Crystal	Space group	Case	Functional	Surface energy [J m⁻²]
tetragonal Rh4 Sc5 Sn1	P4/mmm	(110) surface, 8.9 Å slab	r2SCAN	1.5